Simulation summary

ordered Ta0.5Nb0.5W2Mo (P-4m2); OFR2 (remark: doubtful: it includes the strain energy of another functional's geometry); formation energy: -0.10 eV/atom
Al1 C1 Mn1 Ni2 (P4/mmm); PBEsol+SOC; density of states within about 0.2 eV of the Fermi level: 0.380 states/eV per atom; largest spin moment on one atom: 0.378 μB; largest orbital moment on one atom, in size: 0.004 μB